Simulation summary

According to r2SCAN+rVV10, a Sc dopant on an Al site (ScAl) in AlN (aluminium nitride) (P4$_2$/mnm) (substituted fraction x = 1/32) has a substitutional energy of 0.0 eV.

At the r2SCAN+SOC level, a Ga dopant on a Pd site (GaPd) in MoSi2-type Ti$_2$Pd (substituted fraction x = 1/9) shows a substitutional energy of 0.5 eV.

At the SG4 level, a Sc dopant on a Ca site (ScCa) in CaZnHf$_2$N$_4$ (Cmcm) (substituted fraction x = 1/4) (remark: doubtful: it includes the strain energy of another functional's geometry) shows a substitutional energy of -0.3 eV.

At the DFT (PBEsol) level, Br substituting for Te (site 2 of 2) in TaTe2H (R3m) (1 in 32) (remark: doubtful: it includes the strain energy of another functional's geometry) shows a substitutional energy of 0.4 eV.

At the MACE-MPA-0 (machine-learned potential) level, a Ni dopant on a Cr site (NiCr) (site 1 of 3) in TlCr$_5$Se$_8$ (P-1) (substituted fraction x = 1/10) shows a substitutional energy of 0.9 eV.

According to DFT (PBEsol), a Mn dopant on a Ti site (MnTi) (15-fold site) in Ti$_5$Sn$_3$ (P6$_3$/mcm) (substituted fraction x = 1/20) has a substitutional energy of 1.3 eV.

According to vdW-DF2, a Se dopant on a S site (SeS) (site 1 of 3) in a sheet of In$_2$Ga$_2$S$_3$Te$_3$ (substituted fraction x = 1/6) (remark: doubtful: it includes the strain energy of another functional's geometry) has a substitutional energy of 0.3 eV.

According to DFT (PBEsol), a Hg dopant on a Ga site (HgGa) (6-fold site) in KGa$_3$ (F222) (substituted fraction x = 1/18) has a substitutional energy of 0.0 eV.

According to DFT (PBEsol), V substituting for Nb in A15 Nb3Si (Pm-3n) (1 in 24) has a substitutional energy of 0.1 eV.

At the DFT (PBEsol) level, a Li dopant on a Ge site (LiGe) in orthorhombic copper germanium selenide (substituted fraction x = 1/5) (remark: doubtful: it relaxed to a cell whose proportions differ from the given one's by over 8%) shows a substitutional energy of -0.9 eV.

At the SevenNet-0 (machine-learned potential) level, a Sn dopant on an In site (SnIn) (site 1 of 4) in In$_2$SeS (P6$_3$mc) (substituted fraction x = 1/24) (remark: doubtful: it includes the strain energy of another functional's geometry) shows a substitutional energy of 0.3 eV.

At the DFT (PBEsol) level, Bi substituting for Ge (site 2 of 9) in Sn2Ge9Si5 (Cm) (1 in 27) shows a substitutional energy of 1.4 eV.

According to DFT (LDA), a Sb dopant on a Be site (SbBe) in α-beryllium monoxide (substituted fraction x = 1/24) (remark: doubtful: it includes the strain energy of another functional's geometry) has a substitutional energy of 11.2 eV.

At the r2SCAN+rVV10 level, a Sn dopant on a Ga site (SnGa) (site 1 of 3) in InGa$_3$S$_4$ (R3m) (substituted fraction x = 1/12) (remark: doubtful: it includes the strain energy of another functional's geometry) shows a substitutional energy of 2.1 eV.

At the hybrid DFT (HSE06) level, a H dopant on an O site (HO) (site 1 of 9) in breyite (monocalcium silicate) (substituted fraction x = 1/36) (remark: doubtful: it includes the strain energy of another functional's geometry) shows a substitutional energy of 7.7 eV.

At the DFT (LDA) level, an Al dopant on a Si site (AlSi) (site 2 of 2) in CaSi$_3$ (I4/mmm) (substituted fraction x = 1/48) (remark: doubtful: it includes the strain energy of another functional's geometry) shows a substitutional energy of -0.1 eV.

According to DFT (PBEsol), an Al dopant on a Sn site (AlSn) (site 2 of 2) in Ag$_2$Sn$_3$Se$_8$ (C2/m) (substituted fraction x = 1/6) has a substitutional energy of -0.7 eV.

At the DFT (LDA) level, a Sb dopant on a Te site (SbTe) (next to 1 Hg and 3 Zn) in HgZnSTe (P2) (substituted fraction x = 1/6) (remark: doubtful: it includes the strain energy of another functional's geometry) shows a substitutional energy of 1.2 eV.

According to BEEF-vdW, a Cu dopant on a Rh site (CuRh) in Sr$_3$Rh$_4$Bi$_4$ (I-42m) (substituted fraction x = 1/12) (remark: doubtful: it includes the strain energy of another functional's geometry) has a substitutional energy of 0.4 eV.

At the OFR2 level, a Zn dopant on a Ni site (ZnNi) (14-fold site) in Ni$_3$B (trinickel boride) (Cmcm) (substituted fraction x = 1/18) (remark: doubtful: it includes the strain energy of another functional's geometry) shows a substitutional energy of 0.1 eV.

At the MACE-MPA-0 (machine-learned potential) level, a vanadium dopant on a Sn site in Ag$_2$FeSnSe$_4$ (Pmn2$_1$) (substituted fraction x = 1/4) shows a substitutional energy of -0.1 eV.

According to hybrid DFT (HSE06), a Mn dopant on a Cu site (MnCu) in IrCuAl$_6$ (P4/mmm) (substituted fraction x = 1/4) (remark: doubtful) has a substitutional energy of -0.3 eV.

According to DFT (PBEsol), a Sn dopant on a Si site (SnSi) in TaSi$_2$ (tantalum disilicide) (P3$_1$12) (substituted fraction x = 1/18) has a substitutional energy of 1.7 eV.

At the PET-OMat-S (machine-learned potential) level, an Au dopant on a W site (AuW) in WAs$_2$ (tungsten diarsenide) (C2/m) (substituted fraction x = 1/12) shows a substitutional energy of 1.6 eV.